Computed values

amorphous SiO<sub>2</sub> with 4.1 OH per 100 Å² of surface, reaction [C5H13O2Si]* + Ru(PhEt)(Et-chd) → [C5H13O2Si]Ru(PhEt)* + Et-chd (Ru(PhEt)(Et-chd) = (1-ethyl-1,4-cyclohexadiene)(ethylbenzene)ruthenium) at a full inhibitor layer of trimethoxy(propyl)silane (bound by Si(nPr)(OMe)3 + H* → SiC5H13O2* + CH4O; 2.8 per nm²), less one molecule per cell,, surface cell area 1.45 nm² by HSE06-D3(BJ)//r2SCAN+rVV10 (remark: not checked against measurements; one patch of a glass that a learned potential made; the separated products may be too high; the slab has a lower form) => reaction energy from the separated reactants to the separated products 2.31 eV
CHCHCC* → CHCHC* + C* on the Mo/N-terminated β-Mo<sub>2</sub>N(001) surface by optB88-vdW//rev-vdW-DF2 (remark: the same calculation in rev-vdW-DF2 missed its lab check; a much lower path may exist) => activation barrier relative to the adsorbed reactant 1.32 eV
polar orthorhombic (Pca21) HfO<sub>2</sub>, biaxially strained (-3%) (101) film, monodomain state, direction 1 the long axis and direction 3 the polar axis, with P measured from fluorite by r2SCAN+rVV10 (remark: not checked against measurements) => effective piezoelectric coefficient d<sub>33</sub>,f of a clamped film along the film normal -6.09 pm/V
dissociation of CO<sub>2</sub>* into CO* and O* on the Si-terminated (112) surface of tetragonal MoSi<sub>2</sub> precovered with 7.3 O atoms/nm², supercell area of 1.24 nm² by r2SCAN+rVV10//rev-vdW-DF2 (remark: not checked against measurements; the surface itself rearranges; the layer rearranges into a lower form than its reference; the layer has a lower arrangement that the search missed; may include a further rebuilding of the surface) => energy of reaction with all species adsorbed separately -1.00 eV
indium arsenide (InAs) (F-43m), shear displacement of 1/2[1-10] across the (111) slip plane, shuffle set, ε<sub>xx</sub> = ε<sub>yy</sub> = −2% with x and y in the slip plane by DFT-r2SCAN (remark: not checked against measurements) => unstable stacking energy, atoms relaxed only perpendicular to the fault plane 814 mJ/m², fractional slip displacement at the energy maximum, relaxed only along the plane normal 0.5, ideal shear strength (atoms relaxed only normal to the slip plane) 6.46 GPa
wurtzite AlN with Ge on 18.8% of the cation sites and compensating vacancies on 6.25% of the cation sites, stress-free, one quasi-random Al36Ge9N48 cell by r2SCAN+rVV10 => crystal volume per cation-sublattice site 20.99 Å^3, c/a ratio 1.606, mean wurtzite u value 0.3829
InGaZnO4 (P2/m), Fe migration by the interstitial mechanism, with its cations ordered, path: the lowest for long-range travel along one line, charge +2 by DFT-HSE06 (remark: a rival form or path lies close; not checked against measurements) => ΔV<sub>m</sub> (> 0 if the migration barrier rises under compression) -2.4 Å^3
bare wurtzite ZnO(10-10), reaction ZnCl2* + NH3(g) → ZnCl2(NH3)* at a top Zn atom (originally bonded to 3 O), 1.34 nm² cell by r2SCAN+rVV10 (remark: not checked against measurements; a state may be metastable) => ΔE<sub>rxn</sub> for the ligand-uptake step -1.17 eV